DFT results

r2SCAN meta-GGA gives a freestanding sheet of PbFI (-0.75% biaxial strain in its plane) a theoretical smallest valence-to-conduction band gap at the same k-point of 3.187 eV.
DFT (PBEsol) predicts that tetragonal Sn₂P [I4₁/amd] (+2.25% biaxial strain in the (001) plane, other dimensions held) has a density of electronic states g(E) within roughly 0.2 eV on either side of the Fermi level of 0.399 states/eV per atom, an elastic strain energy of 9.902 meV atom⁻¹ and an avg. in-plane stress (+ = tension) of 3.190 GPa.